DFT results

We ran HISS on N replacing O near the interface of SiO2 on the polar Al0.25Ga0.75N surfaces (N-face (000-1) Al0.25Ga0.75N/a-SiO2 interface 2, site 1.2 Å into the SiO2, bonded to 2 Si) (remark: one site in one model; one charge is only metastable; includes a wider rearrangement of the stack; not converged with the cell's size; the same calculation in HSE06 missed its lab check) and found that its ε(+3/+2) − E_VBM, Al0.25Ga0.75N is -0.40 eV.
We ran HISS on a Ga dangling bond (backed by three N) with added F near the interface of Si3N4 on the polar faces of Al0.25Ga0.75N (0.6 Å into the Al0.25Ga0.75N from interface 1, the metal face, (0001), of Al0.25Ga0.75N against Si3N4) (remark: one site in one model; a metastable level in HSE06; a lower structure may be missing; the passivant also bonds to other atoms; the carrier is trapped on other atoms nearby; the same calculation in HSE06 missed its lab check) and found that its ε(+1/0) − E_VBM, Al0.25Ga0.75N is 1.28 eV.
When aluminum vacancy (V_Al) in the vicinity of the Al2O3/Al0.25Ga0.75N(0001) interface (Al0.25Ga0.75N side of interface 1, the Ga-face (0001) of Al0.25Ga0.75N facing Al2O3, 3.4 Å in, 4 N neighbours) is calculated with r²SCAN (remark: one site in one model; a broken-symmetry spin state; the same calculation in HSE06 missed its lab check), the ε(+1/0) − E_VBM, Al0.25Ga0.75N is 0.18 eV.